Calculated properties

Within r²SCAN, a neutral Ti vacancy in TiRhP in P31m (27-atom cell) is found to have a density of states within about 0.4 eV of the Fermi level of 0.700 states/eV per atom.

Within MEAM (force field), NiPd in P3m1 is found to have a shear modulus (Hill average) of 64.55 GPa, a Young's modulus (Hill average) of 173.7 GPa, an elastic constant C11 of 296.1 GPa, an elastic constant C12 of 160.9 GPa, an elastic constant C13 of 121.1 GPa and an elastic constant C33 of 292.1 GPa.

Within GGA-PBEsol, Hf_Er in Cu4AuEr in F-43m (substituted fraction x = 1/4) is found to have a density of states within about 0.4 eV of the Fermi level of 0.993 states/eV per atom, a spin polarisation near the Fermi level of -54.16 %, a net spin moment of the cell of 7.761 μB and a largest spin moment on one atom of 2.613 μB.

The (311) facet of CuAu3 in Pm-3m (7.2 Å thick layer) was studied in GGA-PBEsol, where its mean distance to the nearest neighbour equals 2.626 Å, its distance between the film's outermost nuclei equals 5.780 Å and its shortest distance between two atoms equals 2.546 Å.

PbSiGe6 in I-4 was studied in GFN1-xTB (tight binding), where its transverse speed of sound in a polycrystal equals 2.340 km/s and its elastic Debye temperature equals 263.8 K.

V_In^× (next to 4 P) in Ga3In2P4As in Cm (pure-element reservoirs, 30-atom supercell) was studied in MS1 (remark: doubtful: it includes the strain energy of another functional's geometry), where its formation energy equals 4.10 eV.

Within HISS, the (100) facet of Ag2NaCl3 in I4/mmm (9.7 Å thick layer) is found to have an ionization potential of 6.77 eV.

Within revTPSS, CsRbAu2 in Amm2 (remark: doubtful: it includes the strain energy of another functional's geometry) is found to have a formation energy of -0.08 eV/atom.

Within r²SCAN, the (001) facet of Ni6CoHf2 in C2/m (5.9 Å thick layer) is found to have a calculated band gap of 0.00 eV.

Cd_Bi (site 1 of 2) in Bi2SrO4 in C2/m (substituted fraction x = 1/8) was studied in r²SCAN+rVV10, where its net spin moment of the cell equals 1 μB and its largest spin moment on one atom equals 0.580 μB.

Zn2BeS3 in Imm2 was studied in r²SCAN+D3(BJ)-ATM, where its hole mass (harmonic mean over directions) equals 0.480 m_e.

The (101) surface of Ba4Mg3 in I4/mmm (4.2 Å film) was studied in GGA-PBEsol, where its density of states within about 0.2 eV of the Fermi level equals 1.742 states/eV per atom.

Within TASK, Sb_P (site 2 of 5) in BeP2 in C2/c (3.12% Sb-doped) is found to have a calculated widest gap near the Fermi level of 1.216 eV and a calculated gap between filled and empty levels of 1.216 eV.

Within r²SCAN, V_Na^× (site 1 of 2) in AgYNa2I6 in R3 (30-atom host supercell) (remark: doubtful: the moment doesn't fit the electron count, so bands are partly filled on this k-mesh) is found to have a net spin moment of the cell of 0.563 μB and a largest spin moment on one atom of 0.120 μB.

Within GGA-PBEsol, ZnMg5Ba3Sb6 in P31m is found to have a formation energy of -0.73 eV/atom.

Within GGA-PBEsol, V_Al^× in AlGaSc2N4 in I-4 (32-atom host supercell) is found to have a calculated widest gap near the Fermi level of 2.129 eV and a calculated gap between filled and empty levels of 0.000 eV.

N_i^× in Ti5NbSi6 in Immm (pure-element reservoirs, 24-atom supercell) was studied in GAM (remark: doubtful: it includes the strain energy of another functional's geometry), where its formation energy equals 1.69 eV.

V_Ir^× (next to 1 Co, 8 Ir and 3 Ni) in NiCoIr6 in C2/m (32-atom host supercell) was studied in r²SCAN, where its density of states within about 0.4 eV of the Fermi level equals 0.988 states/eV per atom, its spin polarisation near the Fermi level equals -12.92 %, its net spin moment of the cell equals 14.45 μB and its largest spin moment on one atom equals 2.057 μB.

Within r²SCAN, the (001) facet of NbK2Cl2Br4 in C2/m (11.8 Å thick layer) is found to have a mean distance to the nearest neighbour of 2.671 Å, a distance between the film's outermost nuclei of 9.087 Å and a shortest distance between two atoms of 2.389 Å.

The (10-10) facet of BiSrNa in P-62m (21.6 Å thick layer) was studied in PET-OMAD-S (machine-learned potential), where its surface energy equals 0.55 J/m2.

Within HSE, NbTi2Si3C6 in P3m1 is found to have a density of states within about 0.4 eV of the Fermi level of 0.209 states/eV per atom.

Within r²SCAN, the (100) surface of Cd4ZnS4Te in I-4m2 (4.1 Å film) is found to have an ionization potential of 5.34 eV.

Os_Ru in Ru4BaSb12 in Im-3 (substituted fraction x = 1/8) was studied in MS1 (remark: doubtful: it includes the strain energy of another functional's geometry), where its substitution energy equals 0.84 eV.

V_Se^× in a sheet of Sn3S4Se2 (27-atom host supercell) was studied in HSE06@PBE (remark: doubtful), where its electron affinity equals 4.74 eV.